trigonal Nb2Mo2Se5Te3 in P3m1, no. 156; optB88-vdW; net magnetic moment: 0.05 μB/atom
cubic VFe4Pd in F-43m, no. 216; OFR2 (remark: doubtful); computed band gap: 0.00 eV
tetragonal RbNaTe in P4/nmm, no. 129; SevenNet-0 (machine-learned potential) (remark: doubtful: it relaxed to a cell whose proportions differ from the given one's by over 8%); bulk modulus: 14 GPa
cubic NiPd3In4 in Im-3m, no. 229; DFT (PBEsol); bulk modulus: 139 GPa